First-principles data

Task: estimate the PBEsol result for the band of the bend of SiH bonded to three Si (mixed with the symmetric Si-C stretch of CH3 bonded to Si; 2 modes per cell) at the reacting site after the step Si-H* + SiMe3Cl → Si-SiMe3* + HCl on Si(100)-(2×1), with one H on each dimer atom (1.2 nm² cell) (remark: the product may have lower forms).
Answer: intensity-weighted band center in the harmonic approximation 579 cm-1

Task: estimate the PBEsol result for the band of the O-H stretch of OH bonded to Si (one mode per cell) at the reacting site before the step Hf-O-H* + HfCl4 → Hf-O-HfCl3* + HCl (earlier: HfCl4 binds at O-H and loses Cl as HCl, then H2O replaces the grafted group's Cl with OH, releasing HCl (three times)) on Q³ α-cristobalite SiO₂(101) surface (4.9 SiOH nm⁻²) (in-plane cell area of 1.6 nm²) (remark: such values missed their lab check in r2SCAN+rVV10).
Answer: harmonic normal-mode frequency 3670 cm-1